1. Ca2Pd3 (Cmce): r²SCAN net magnetic moment 0.00 μB/atom
2. In1 Nb1 O3 (C2/m, No. 12): a calculation of effective masses (r2SCAN on HSE06's structure, without spin-orbit coupling) holes' distance to the next band at their edge 0.54 eV
3. Ge3 O12 Sb4(332) surface (I4̄3d, No. 220): r²SCAN (remark: perhaps lowered by a distortion) surface energy 0.90 J/m2
4. BaPdTeO6 (P312), (11-22) surface: r²SCAN surface energy 1.06 J/m2
5. Au2 Ca3 Cd3 (P6̄2m, No. 189): r²SCAN bulk modulus 47 GPa
6. Hf4NbN4 (I4/m): r²SCAN formation energy -1.66 eV/atom
7. Ba3 Ga2 N4 (Pnna, No. 52): r2SCAN+rVV10 calculated band gap 2.03 eV
8. Sn3SbTe6 (P21/m): r2SCAN+rVV10 volume 33.0 Å³/atom
9. Fe1 Ru1 Si2 Tb2 (P4̄m2, No. 115): r2SCAN+rVV10 (remark: 4f moments left out) net magnetic moment 0.02 μB/atom
10. Al1 B4 Sc1 (P6/mmm, No. 191): r2SCAN+rVV10 surface energy of the lowest termination of the easiest face 1.52 J/m², work function of the lowest termination of the easiest face 4.82 eV
11. Fe5Ga3Si2 (Cmcm): r²SCAN density 6.87 g/cm³, energy above competing phases 54 meV/atom, cohesive energy 4.25 eV/atom, states at Fermi level 0.43 per eV per atom
12. perovskite YScO₃, ion: Cu, by: interstitial, directions: 1: a search for hops corrected in HSE06 (with a learned potential, which alone relaxed some or all structures) migration barrier for interstitial Cu along the easiest path, by HSE06 0.382 eV